DFT results

Compound	Case	Functional	Remark	Result
reaction MoO2Br2* + Si* → MoO2Br* + SiBr* on Si-terminated Mo3Si(110) precovered with 11.8 O per nm²	surface cell area 1.35 nm²	optB88-vdW//rev-vdW-DF2	the same calculation in rev-vdW-DF2 missed its lab check on clean surfaces' barriers; the surface itself rearranges; the layer rearranges into a higher form than its reference, and a lower one may exist; the layer has a lower arrangement that the search missed; the barrier may be too low, as DFT didn't follow the whole path; DFT didn't follow the whole path	activation barrier from the separately adsorbed reactants 1.70 eV
amorphous ternary oxide containing indium and gallium in a mole ratio of 1 to 2	O atom (of a hydroxyl; neighbours Ga at 1.87 Å (which has 5 O), In at 2.18 Å (6 O); H at 0.984 Å; 0.98 Å from the defect) at interstitial H (charge +1; as a hydroxyl; nearest metals Ga at 2.5 Å, Ga at 2.6 Å, In at 2.7 Å, Ga at 2.7 Å and In at 2.9 Å), convolved with a 1 eV broadening function, energies calibrated on the observed peak of ZnO	LAK with a full core hole on r2SCAN geometries	such values missed their lab check; a learned potential made the glass; includes a lasting rearrangement of the glass	onset of the O K-edge absorption (where the cross-section reaches 0.25 Mb) 533.49 eV; centroid of the O K-edge absorption (over 528 to 548 eV) 539.94 eV; peak energy of the O K-edge absorption (1st of 4 peaks) 534.6 eV; peak energy of the O K-edge absorption (2nd of 4 peaks) 536.6 eV; peak energy of the O K-edge absorption (3rd of 4 peaks) 539.6 eV; peak energy of the O K-edge absorption (4th of 4 peaks) 543.8 eV